Compound; Case; Theory; Remark; Isotropic ⁶⁷Zn hyperfine coupling a [MHz]; Axial ⁶⁷Zn hyperfine coupling b (A∥ = a + 2b) [MHz]
wurtzite OZn; Zn vacancy defect neighboring Mg on the Zn site, charge +1, spin 3/2, about Cs symmetry, nucleus: Zn with 4 O at 1.94 to 2.00 Å, 2.0 Å from the atom with the most spin, mean of 2 alike, the lower in isotropic coupling's size of 2 such; HSE06; the isotropic part lacks core polarization; -6.29; -0.61